compound  space group  case  method  calculated band gap [eV]
trigonal indium gallium aluminum nitride InGaAlN3  P3m1  -2.4% (0001) biaxial strain, out-of-plane dimension fixed  HSE06@PBE  2.01
lithium niobite (LiNbO2)  -  -  WC  1.67